Simulation summary

Calculations on a Na$_{Si}$ center in 3C-SiC (charge state 0, 3 unpaired spins, defect concentration 1e20 cm⁻³) with r2SCAN + T-matrix and Boltzmann transport (remark: this method missed its lab check; leaves out scattering by the defect's spin or reorientation; may not be converged in the phonon mesh; the change in the bonds probably reaches beyond the atoms calculated) yield a phononic thermal conductivity k$_{ph}$ at 200 K of 320 W/m-K, a phononic thermal conductivity k$_{ph}$ at 400 K of 175 W/m-K and a phononic thermal conductivity k$_{ph}$ at 600 K of 125 W/m-K.